We ran HSE06 on r2SCAN geometries on an In atom (bonded to 5 O; 3.82 Å from the defect) at an O vacancy (charge 0; the missing O was bonded to 2 In and 3 Zn; nearest metals Zn at 1.7 Å, In at 2.0 Å, Zn at 2.2 Å, Zn at 2.6 Å and In at 2.6 Å) in a-InZnO (In:Zn = 1:1) (remark: such values missed their lab check, which had only other elements; a learned potential made the glass) and found that its quadrupole coupling C_Q of ¹¹⁵In is 252 MHz.